According to optB88-vdW//r2SCAN+rVV10, the reaction Ru(EtCp)(NC4H4) → Ru(EtCp)* + NC4H4* (Ru(EtCp)(NC4H4) = (ethylcyclopentadienyl)(pyrrolyl)ruthenium) on clean TiN(100) surface (1.16 nm² cell) (remark: r2SCAN+rVV10 missed its lab check on barriers; a higher saddle may lie on the way; a lower, reacted state exists; an approximate top, which may be no true saddle) has an activation barrier (from the adsorbed state) of 1.07 eV.